Calculated properties

When the recoil ejection of Ag from the surface of bare Ag(111) surface (primary knock-on atom: outermost Ag with 9 Ag–Ag bonds to the surface, 3.86 eV along the outward normal, 0.86 nm² simulation cell, 0 K, one trajectory) is calculated with r2SCAN molecular dynamics, the backward pull on the Ag atom 21.95 fs into the trajectory is 0.66 eV/Å, the backward pull on the Ag atom 39.99 fs into the trajectory is 0.90 eV/Å, the backward pull on the Ag atom 63.16 fs into the trajectory is 1.16 eV/Å, the backward pull on the Ag atom 89.05 fs into the trajectory is 1.23 eV/Å, the backward pull on the Ag atom 113.88 fs into the trajectory is 1.15 eV/Å and the backward pull on the Ag atom 148.77 fs into the trajectory is 0.93 eV/Å.